Calculated properties

[r2SCAN ΔSCF on r2SCAN+rVV10 geometries] bare TiN (100) substrate, C atom (bonded to 3 H and Si; one of 2 alike) of intact adsorbed SiMe2Cl2, at a coverage of 0.86/nm² (remark: its lab check passed, but had no case like this; partly dissociated, with a bond stretched by over 18%; at best metastable, as a reacted form is lower): binding energy of the C 1s photoemission line (zero at the Fermi level, calibrated using one measured line) = 285.08 eV
[PBEsol ΔSCF on r2SCAN+rVV10 geometries] Al2O3 (amorphous, bare surface), C atom (bonded to 3 H and C; one of 2 alike) of intact adsorbed acetylacetone (enol), at a coverage of 0.90/nm² (remark: one small patch, and a learned potential made the glass; at best metastable, as a reacted form is lower): C 1s core-level binding energy (CLBE, from the surface's pre-adsorption vacuum level, aligned to one measured peak) = 290.80 eV
[r2SCAN ΔSCF on r2SCAN+rVV10 geometries] Si0.5Ge0.5(100), with OH on each dimer's Si and H on its Ge, on alternate sides of the row, C atom (in C8H25HfN4; bonded to 3 H and N; C-N 1.46 Å; one of 2 alike) of reacted Hf(NMe2)4 (turned into C8H25HfN4 (with H from the slab, on O)), coverage 0.82 per nm² (remark: its lab check passed, but had no case like this; one random arrangement of the alloy; other products may be lower): C 1s core-level binding energy (CLBE, from the surface's pre-adsorption vacuum level, aligned to one measured peak) = 289.59 eV
[PBEsol ΔSCF on r2SCAN+rVV10 geometries] hydroxylated monoclinic HfO2(-111), with 2.3 terminal OH and 2.3 bridging OH per nm², C atom (in C9H17N2Zr; bonded to 3 H and N; one of 4 alike) of the adsorbed product of the step O-H* + ZrCp(NMe2)3 → O-Zr(C5H5)(NMe2)2* + HNMe2, coverage 0.76 per nm² (remark: its lab check passed, but had no case like this; the product may have lower forms): C 1s core-level binding energy (CLBE, from the surface's pre-adsorption vacuum level, aligned to one measured peak) = 290.18 eV